DFT results

2H-WS2 (P63/mmc) with Nb on 4.17% of the W sites (7.7×10²⁰ cm⁻³) (bulk layered crystal, periodic array of neutral dopants, at the undoped r2SCAN+rVV10 lattice, no spin-orbit coupling) was studied in TASK on r²SCAN+rVV10 geometries (remark: the same calculation in HSE06 missed its lab check), where its calculated band-gap change ΔE_g for jellium hole doping of the pure host to the same carrier concentration equals 0.005 eV, its optical effective mass of the undoped host with the same number of holes in a jellium background equals 0.761 m0 and its unscreened plasma energy of the pristine host with as many holes and a uniform compensating background charge equals 1.18 eV.
an isolated neutral Cl–Os atom pair (zero of energy at infinitely separated atoms, lowest electronic state obtained) was studied in scalar-relativistic Hartree-Fock (remark: not checked against measurements; lacks spin-orbit coupling, which matters here), where its pair interaction energy at an interatomic distance of 1 Å equals 135.1 eV, its pair interaction energy at an interatomic distance of 1.1 Å equals 85.64 eV, its pair interaction energy at an interatomic distance of 1.2 Å equals 54.94 eV, its pair interaction energy at an interatomic distance of 1.3 Å equals 35.23 eV, its pair interaction energy at an interatomic distance of 1.4 Å equals 22.09 eV and its pair interaction energy at an interatomic distance of 1.5 Å equals 13.37 eV.
Within a collision-limit estimate on r²SCAN-D4//PBE0-D3(BJ), the gas-phase reaction SbCl2(NCO) → SbCl2 + NCO (remark: not checked against measurements) is found to have a common logarithm of an upper bound on the high-pressure-limit rate constant in s⁻¹ at 200 °C of -16.7, a common logarithm of an upper bound on the high-pressure-limit rate constant in s⁻¹ at 300 °C of -10.6 and a common logarithm of an upper bound on the high-pressure-limit rate constant in s⁻¹ at 400 °C of -6.4.
the transition state in the aqueous cleavage of the Ge-Si bond of GeH2(SiH3)-SiH3 (a cluster model of SiGe) by HF2⁻ (3 further explicit waters, etchant at 1 mol/L, direct path with no adduct; at this point: Ge-F forms, Ge-Si breaks and H transfer) was studied in B3LYP-D4/C-PCM, where its Ge–Si_LG distance (LG: leaving group) equals 3.249 Å, its magnitude of the imaginary frequency ν‡ equals 197 cm-1, its Ge···F distance for the bond being formed equals 1.875 Å and its angle of the bond being formed to the leaving-group bond equals 169 degrees.
Within a collision-limit estimate on ωB97M(2)//PBE0-D3(BJ), the gas-phase reaction Ru(EtCp)Et(CO)2 → Ru(EtCp)Et(CO) + CO (remark: not checked against measurements) is found to have a common logarithm of an upper bound on the high-pressure-limit rate constant in s⁻¹ at 200 °C of 2.0, a common logarithm of an upper bound on the high-pressure-limit rate constant in s⁻¹ at 300 °C of 4.8 and a common logarithm of an upper bound on the high-pressure-limit rate constant in s⁻¹ at 400 °C of 6.8.
The reaction CH3* + H* → CH4(g) (recombinative desorption) at two neighbouring rebonded atoms at a step's foot (Si-CH3 and Ge-H) on stepped silicon (001)-(2×1) surface, rebonded SB edge structure, all other surface sites capped by Cl (surface cell area 4.73 nm²) was studied in rev-vdW-DF2//r²SCAN+rVV10 (remark: not checked against measurements), where its energy of reaction to the separated products equals 1.78 eV, its reaction energy ΔE before by-product desorption, products adsorbed equals 1.41 eV and its desorption energy of the gaseous product equals 0.37 eV.
the reaction Ni(CH3N(CH2)CH2CH(CH3)O)(dmap)* → Ni(dmap)* + CH3N(CH2)CH2CH(CH3)O* on Ni-terminated δ-Ni2Si(100) (axes b < a < c) (dmap: 1-dimethylamino-2-propoxide) was studied in harmonic transition-state theory on rev-vdW-DF2 (remark: this method missed its lab check on barriers; the saddle has no imaginary mode on a rigid slab), where its log10 of the rate constant of the forward reaction in s⁻¹ at 200 °C equals 5.0, its log10 of the rate constant of the forward reaction in s⁻¹ at 300 °C equals 6.5, its log10 of the rate constant of the forward reaction in s⁻¹ at 400 °C equals 7.5 and its log10 k_b (s⁻¹ per site, unit coverages) at 300 °C equals -1.2.
Within B3LYP-D4/C-PCM, the transition state of the first step of aqueous silicon–nitrogen bond cleavage by OH⁻ in the silicon nitride model compound Si(NH2)3–NH2 (3 further explicit waters, etchant at 1 mol/L, associative path; at this point: Si-O forms) is found to have a Si–N_LG distance (LG: leaving group) of 1.754 Å, a magnitude of the imaginary frequency ν‡ of 158 cm-1, a Si···O distance for the bond being formed of 2.452 Å and an angle of the bond being formed to the leaving-group bond of 79 degrees.
an isolated neutral Tc–Os atom pair (lowest-energy state found, separate α and β spatial orbitals) was studied in scalar-relativistic r²SCAN (remark: spin-contaminated, so the true ground state's may differ), where its number of unpaired electrons (n_α − n_β) at r = 0.35 Å equals 1 and its number of unpaired electrons (n_α − n_β) at r = 0.8 Å equals 3.
Within PBE0-D3(BJ)//ωB97X-D3(BJ), gaseous c-C5F10 (name: decafluorocyclopentane) (remark: not checked against measurements) is found to have an anion VDE of 1.90 eV.
The etch step (*Si)SiF3 + HCl(g) → *SiH + SiClF3(g) (HCl breaking the last Si-Si back bond; once the site has reacted with 2 F2) on Si(111), with one F on each top Si atom (1.15 nm² cell) was studied in rev-vdW-DF2//r²SCAN+rVV10 (remark: not checked against measurements; an adsorbed atom starts beneath the surface; may include the relief of strain in an etched pit; other bonds change too; the product probably lies well above its usual form), where its E_rxn (non-interacting products minus non-interacting reactants) equals -0.70 eV.
the gas-phase reaction BMe2(OH) → BMe(OH) + Me was studied in a collision-limit estimate on CCSD(T)//PBE0-D3(BJ) (remark: not checked against measurements), where its common logarithm of an upper bound on the high-pressure-limit rate constant in s⁻¹ at 200 °C equals -28.8, its common logarithm of an upper bound on the high-pressure-limit rate constant in s⁻¹ at 300 °C equals -20.5 and its common logarithm of an upper bound on the high-pressure-limit rate constant in s⁻¹ at 400 °C equals -14.7.